1. gas-phase dissociative ionization e⁻ + InCl(NMe3) → In(NMe3)⁺ + Cl + 2 e⁻: PBE0-D3(BJ)//ωB97X-D3(BJ) (remark: not checked against measurements) thermodynamic threshold energy at 0 K 9.31 eV
2. gas-phase dissociative ionization e⁻ + Mo(iPrCp)H2 → MoH2 + iPrCp⁺ (rearranged) + 2 e⁻: ωB97M-V//ωB97X-D3(BJ) (remark: not checked against measurements) thermodynamic threshold energy at 0 K 10.56 eV
3. dissociative (e,2e) reaction of gas-phase ZrH₃Cl leading to neutral ZrH₃ and the Cl⁺ ion: PBE0-D3(BJ)//ωB97X-D3(BJ) (remark: not checked against measurements) thermodynamic threshold energy at 0 K 18.20 eV
4. the gas-phase dissociative ionization e⁻ + AlH3 → AlH2 + H⁺ + 2 e⁻: ωB97M-V//ωB97X-D3(BJ) (remark: not checked against measurements) thermodynamic threshold energy at 0 K 17.09 eV
5. the gas-phase dissociative ionization e⁻ + MeNHNH2 → NHMe⁺ (rearranged) + NH2 + 2 e⁻, parent molecule: methylhydrazine: PBE0-D3(BJ)//ωB97X-D3(BJ) thermodynamic threshold energy at 0 K 8.72 eV
6. gas-phase dissociative ionization e⁻ + MoCl5(OMe2) → MoCl4(OMe2) + Cl⁺ + 2 e⁻: r²SCAN-D4//ωB97X-D3(BJ) (remark: not checked against measurements) thermodynamic threshold energy at 0 K 15.09 eV
7. dissociative (e,2e) reaction of gas-phase C₂H₅I leading to neutral CH₃CHI and the H⁺ ion, parent molecule: iodoethane: CCSD(T)//ωB97X-D3(BJ) thermodynamic threshold energy at 0 K 17.77 eV
8. dissociative attachment process e + CoOF₂ → O⁻ + CoF₂ in the gas phase: r²SCAN-D4//ωB97X-D3(BJ) (remark: not checked against measurements) thermodynamic threshold energy at 0 K 1.53 eV
9. dissociative ionization of gas-phase SeBr₃ by electron impact to give SeBr₂⁺ + Br + 2e⁻: CCSD(T)//ωB97X-D3(BJ) (remark: not checked against measurements) thermodynamic threshold energy at 0 K 9.57 eV
10. F atom elimination from IrOF upon gas-phase electron capture to leave the IrO⁻ anion: PBE0-D3(BJ)//ωB97X-D3(BJ) (remark: not checked against measurements) thermodynamic threshold energy at 0 K 3.03 eV
11. dissociative attachment process e + TaCl₅(AsH₃) → Cl⁻ + TaCl₄(AsH₃) in the gas phase: PBE0-D3(BJ)//ωB97X-D3(BJ) (remark: not checked against measurements) thermodynamic threshold energy at 0 K 0.15 eV
12. gas-phase ion-pair formation e⁻ + GeMeI2 → GeI2⁻ + CH3⁺ + e⁻: ωB97M-V//ωB97X-D3(BJ) (remark: not checked against measurements) thermodynamic threshold energy at 0 K 9.25 eV